Computed values

With ωB97M-V/C-PCM//B3LYP-D4, we obtain for Si-Si bond cleavage in Si(SiH₃)₂F-SiH₃ (a cluster model of silicon) by F⁻ in aqueous solution (3 further explicit waters, etchant at 1 mol/L, associative path) (remark: this method missed its lab check) a G_rel of the reactant complex (RC) at 25 °C, with the infinitely separated reactants set to zero of 27.6 kJ/mol, a Gibbs energy change from the separated reactants to the first intermediate (adduct) at 25 °C of 3.3 kJ/mol, a second-intermediate free energy referenced to the free reactants (bond broken, entering group bonded to the centre, 25 °C) of 54.9 kJ/mol, a G_rel of TS3 (Si–O formation + H transfer, 25 °C, zero at isolated reactants) of 65.4 kJ/mol and a relative Gibbs energy of the post-reaction complex (25 °C, separated reactants as zero) of -92.8 kJ/mol. With ωB97M-V/C-PCM//B3LYP-D4, we obtain for the aqueous cleavage of the Si-O bond of Si(OH)-O at a corner of the cube Si8O12, whose other corners bear H (a cluster model of SiO2) by HF with H3O⁺ (3 further explicit waters, etchant at 1 mol/L, its parts already together, associative path) (remark: this method missed its lab check) a G_rel of the reactant complex (RC) at 25 °C, with the infinitely separated reactants set to zero of 43.9 kJ/mol, a ΔG‡(TS1) vs. separated reactants (Si–F formation + H transfer, 25 °C) of 95.1 kJ/mol, a Gibbs energy change from the separated reactants to the first intermediate (adduct) at 25 °C of 31.3 kJ/mol, a Gibbs free energy of the second intermediate (adduct) relative to the separated reactants at 25 °C of 64.4 kJ/mol, a Gibbs free energy of TS3 (Si-O bond cleavage and H transfer) relative to the separated reactants at 25 °C of 71.9 kJ/mol and a relative Gibbs energy of the post-reaction complex (25 °C, separated reactants as zero) of 15.9 kJ/mol.